## Ti2Au3 (space group Cmcm), in the unit cell of Ti2Pd3
HSE results
theoretical band gap: 0.00 eV